Simulation summary

formula  symmetry  case  theory  remark  ¹⁰¹Ru HFC tensor eigenvalue with the smallest absolute value [MHz]  ¹⁰¹Ru HFC principal value A_i (middle in magnitude) [MHz]  principal component of the ruthenium-101 hyperfine interaction with the greatest magnitude [MHz]  core-polarization part of the isotropic ¹⁰¹Ru hyperfine coupling [MHz]
monoclinic hafnia  P2₁/c  Ru dopant on a Hf site, charge +1, spin 3/2, about C1 symmetry, nucleus: Ru with 6 O at 1.87 to 2.06 Å, part of the defect and with the most spin  HSE06 hybrid DFT  transition-metal guests' couplings missed their lab check; the orbital term is left out, and may be large  64.3  69.8  72.2  21.0
diamond cubic silicon  Fd3̄m  interstitial Ru, charge -1, spin 1/2, about D2d symmetry, nucleus: Ru with 10 Si at 2.44 to 2.73 Å, part of the defect and with the most spin  HSE06 hybrid DFT  transition-metal guests' couplings missed their lab check; the orbital term is left out, and may be large  47.3  47.3  96.0  17.1